* C<sub>10</sub>H<sub>2</sub>F<sub>6</sub> (space group P2<sub>1</sub>/c, no. 14): r²SCAN+rVV10 calculated electronic band gap 2.76 eV
* SnVF<sub>4</sub> (space group C2/c, no. 15): r²SCAN+U calculated electronic band gap 1.17 eV
* K2VCl4F (space group P4/mmm): hybrid DFT (HSE06) calculated electronic band gap 3.21 eV
* LiBr<sub>7</sub> (space group P-1, no. 2): hybrid DFT (HSE06) calculated electronic band gap 2.37 eV
* SrAs<sub>2</sub>S<sub>4</sub> (space group P1, no. 1): hybrid DFT (HSE06) calculated electronic band gap 2.09 eV
* Na<sub>5</sub>P<sub>3</sub>O<sub>10</sub>·6H<sub>2</sub>O (space group P-1, no. 2): hybrid DFT (HSE06) calculated electronic band gap 6.45 eV
* Na6MoAs4 (space group P63mc): hybrid DFT (HSE06) calculated electronic band gap 1.33 eV
* BaLa<sub>2</sub>O<sub>4</sub> (space group Fd-3m, no. 227): hybrid DFT (HSE06) calculated electronic band gap 4.84 eV
* BaIrAuSb<sub>2</sub> (space group P4/nmm, no. 129): hybrid DFT (HSE06) calculated electronic band gap 0.00 eV
* Li2MgPdF6 (space group P1): hybrid DFT (HSE06) calculated electronic band gap 3.66 eV
* FrK<sub>5</sub>F<sub>6</sub> (space group C2/m, no. 12): hybrid DFT (HSE06) calculated electronic band gap 7.49 eV
* KTmSnCl<sub>6</sub> (space group P312, no. 149): hybrid DFT (HSE06) (remark: 4f levels left out) calculated electronic band gap 4.72 eV
* Ba2ScTaSe6 (space group Fm-3m): hybrid DFT (HSE06) calculated electronic band gap 0.46 eV
* Cs<sub>2</sub>KSr<sub>2</sub>Cl<sub>7</sub> (space group I4/mmm, no. 139): hybrid DFT (HSE06) calculated electronic band gap 6.09 eV
* Cs<sub>2</sub>TlTiCl<sub>6</sub> (space group P-1, no. 2): hybrid DFT (HSE06) calculated electronic band gap 2.67 eV
* β-GaS (space group P63/mmc): hybrid DFT (HSE06) calculated electronic band gap 2.33 eV; vs measured: band gap 2.5 eV